Q: What does binary-encounter-Bethe (BEB) theory on Hartree-Fock orbitals with an ωB97M-V threshold give for gaseous AlCl(AsH3) (name: (arsine)chloroaluminium) (remark: not checked against measurements)?
A: The maximum total ionisation cross section by electron impact is 12.1 Å² and the peak position of the electron-impact ionization cross section is 56 eV.

Q: What does PBE0-D3(BJ)//ωB97X-D3(BJ) give for the Rh(SiH3)(CO)⁺ + CO + 2e⁻ channel in electron ionization of gas-phase Rh(SiH3)(CO)2 (remark: not checked against measurements)?
A: The thermodynamic threshold energy at 0 K is 9.41 eV.